DFT results

Within PBEsol, Ga diffusion along the [1-210] symmetric tilt boundary with a (10-11) boundary plane in hcp Ru (remark: the same calculation in r2SCAN missed its lab check) is found to have a segregation energy from its most stable site in bulk Ru (negative if bound) of -0.60 eV.